Simulation summary

Task: estimate the PBE0 result for BaPbHgF$_{6}$ (P$\bar{6}$).
Answer: E$_{f}$ -2.61 eV/atom

Task: estimate the r2SCAN+rVV10 result for RbCa$_{2}$BrCl$_{4}$ (I4/mcm).
Answer: E$_{f}$ -2.56 eV/atom